A complex of substitutional Sn on the In site and substitutional O on the P site in InP (ground-state structure at each charge state q) was studied in HSE06, where its defect relaxation volume for q = 0 equals -15.8 Å^3, its slope of the defect formation energy versus biaxial strain in the (001) plane (tensile positive) for charge state 0 equals 63 meV/%, its strain sensitivity of the defect formation energy under [110] uniaxial tensile stress, signed minimum over orientations (q = 0) equals -14 meV/% and its strain derivative of the defect formation energy for uniaxial stress along [110] (tensile strain positive), charge state 0, maximum over defect orientations equals 77 meV/%.

Sn on P's site in zinc-blende GaP (F-43m) (in its lowest form at each charge) was studied in HSE06 (remark: not checked against measurements), where its defect relaxation volume for q = 0 equals 15.8 Å^3, its slope of the defect formation energy versus biaxial strain in the (001) plane (tensile positive) for charge state 0 equals -99 meV/%, its strain sensitivity of the defect formation energy under [110] uniaxial tensile stress, signed minimum over orientations (q = 0) equals -69 meV/% and its strain derivative of the defect formation energy for uniaxial stress along [110] (tensile strain positive), charge state 0, maximum over defect orientations equals -28 meV/%.

A vanadium interstitial defect in rhombohedral LaAlO₃ (R3̄c) (in the lowest-energy configuration along its migration path) was studied in HSE06 (remark: rough, as the host's stress is far from linear; a rival form or path lies close; not checked against measurements), where its Ω_rel for q = +2 with EF at the valence-band maximum equals 19.5 Å^3 and its charge-state +2 relaxation volume, Fermi level pinned to the conduction band edge equals 16.6 Å^3.

Within HSE06, a complex of substitutional Li on the Zn site and substitutional Ga on the Zn site in ZnO (ground-state structure at each charge state q) (remark: not checked against measurements) is found to have a defect relaxation volume for q = 0 of -3.8 Å^3, a slope of the defect formation energy versus biaxial strain in the (001) plane (tensile positive) for charge state 0 of 37 meV/%, a strain sensitivity of the defect formation energy under [100] uniaxial tensile stress, signed minimum over orientations (q = 0) of 9 meV/% and a strain derivative of the defect formation energy for uniaxial stress along [100] (tensile strain positive), charge state 0, maximum over defect orientations of 11 meV/%.

Within r²SCAN, Be on Ga's site next to Fe on Ga's site in wurtzite GaN (P63mc) (in its lowest form at each charge) (remark: not checked against measurements) is found to have a defect relaxation volume for q = 0 of -5.8 Å^3, a slope of the defect formation energy versus biaxial strain in the (001) plane (tensile positive) for charge state 0 of 81 meV/%, a strain sensitivity of the defect formation energy under [100] uniaxial tensile stress, signed minimum over orientations (q = 0) of 25 meV/% and a strain derivative of the defect formation energy for uniaxial stress along [100] (tensile strain positive), charge state 0, maximum over defect orientations of 32 meV/%.

A complex of a Li interstitial defect and substitutional Ti on the Hf site in monoclinic HfO₂ (ground-state structure at each charge state q) was studied in DD-r2SCAN (remark: not checked against measurements), where its defect relaxation volume for q = 0 equals 0.1 Å^3.

Substitutional Fe in cubic diamond (C) (ground-state structure at each charge state q) was studied in r²SCAN, where its Ω_rel for q = +1 with EF at the valence-band maximum equals 8.2 Å^3, its charge-state +1 relaxation volume, Fermi level pinned to the conduction band edge equals 9.0 Å^3, its (dE_f/dε_∥)_min over orientations, (001) biaxial strain, tension positive, q = +1, EF = E_VBM equals -431 meV/%, its (dE_f/dε_∥)_max over orientations, (001) biaxial strain, tension positive, q = +1, EF = E_VBM equals -376 meV/%, its dE_f/dε for uniaxial stress ∥ [110] (ε > 0 in tension, q = +1, EF = E_VBM, min. over orientations) equals -213 meV/% and its max ∂E_form/∂ε for [110] uniaxial stress, tension positive, maximum taken over orientations, charge state q = +1, εF = VBM equals -186 meV/%.

Within HSE06, a complex of a H interstitial defect and a Si vacancy in α-quartz SiO₂ (P3₂21) (ground-state structure at each charge state q) (remark: depends on the cell's size; not checked against measurements) is found to have a defect relaxation volume for q = 0 of -12.7 Å^3.

Within HSE06, substitutional Sb on the Zn site in ZnTe (ground-state structure at each charge state q) (remark: not checked against measurements) is found to have an Ω_rel for q = +2 with EF at the valence-band maximum of 31.1 Å^3, a charge-state +2 relaxation volume, Fermi level pinned to the conduction band edge of 66.1 Å^3, a slope of defect formation energy vs. (001) biaxial tensile strain, charge state +2, Fermi level at VBM of -86 meV/% and a formation energy change per unit tensile strain under [110] uniaxial stress, q = +2, EF at the valence band maximum of -42 meV/%.

A complex of substitutional Ti on the Al site and substitutional Hf on the Al site in AlN (ground-state structure at each charge state q) was studied in r²SCAN (remark: not checked against measurements), where its Ω_rel for q = +1 with EF at the valence-band maximum equals 12.0 Å^3, its charge-state +1 relaxation volume, Fermi level pinned to the conduction band edge equals 18.8 Å^3, its slope of defect formation energy vs. (001) biaxial tensile strain, charge state +1, Fermi level at VBM equals -262 meV/%, its dE_f/dε for uniaxial stress ∥ [100] (ε > 0 in tension, q = +1, EF = E_VBM, min. over orientations) equals -107 meV/% and its max ∂E_form/∂ε for [100] uniaxial stress, tension positive, maximum taken over orientations, charge state q = +1, εF = VBM equals -87 meV/%.

A complex of a N interstitial defect and substitutional S in Si (ground-state structure at each charge state q) was studied in DD-r2SCAN, where its Ω_rel for q = +1 with EF at the valence-band maximum equals 10.6 Å^3, its charge-state +1 relaxation volume, Fermi level pinned to the conduction band edge equals 7.9 Å^3, its (dE_f/dε_∥)_min over orientations, (001) biaxial strain, tension positive, q = +1, EF = E_VBM equals -123 meV/%, its (dE_f/dε_∥)_max over orientations, (001) biaxial strain, tension positive, q = +1, EF = E_VBM equals -2 meV/%, its dE_f/dε for uniaxial stress ∥ [110] (ε > 0 in tension, q = +1, EF = E_VBM, min. over orientations) equals -133 meV/% and its max ∂E_form/∂ε for [110] uniaxial stress, tension positive, maximum taken over orientations, charge state q = +1, εF = VBM equals 31 meV/%.

A complex of substitutional Zn on the Al site and substitutional Ge on the Al site in corundum (Al₂O₃) (ground-state structure at each charge state q) was studied in HSE06 (remark: the pair may not be bound; not checked against measurements), where its Ω_rel for q = -2 with EF at the valence-band maximum equals 18.6 Å^3, its charge-state -2 relaxation volume, Fermi level pinned to the conduction band edge equals 2.2 Å^3, its slope of defect formation energy vs. (001) biaxial tensile strain, charge state -2, Fermi level at VBM equals -738 meV/%, its dE_f/dε for uniaxial stress ∥ [100] (ε > 0 in tension, q = -2, EF = E_VBM, min. over orientations) equals -291 meV/% and its max ∂E_form/∂ε for [100] uniaxial stress, tension positive, maximum taken over orientations, charge state q = -2, εF = VBM equals -242 meV/%.